crystal	case	theory	quadrupole coupling eQVzz/h of ⁶⁹Ga [MHz]	net spin on the atom (in its Voronoi cell) [electrons]
GaN	Ir(Ga), charge 0, spin 1, about Cs symmetry, nucleus: Ga with 4 N at 1.93 to 1.95 Å, 3.15 Å from the atom with the most spin, mean of 2 alike	DD-PBE0 on HSE06 geometries	-5.58	0.018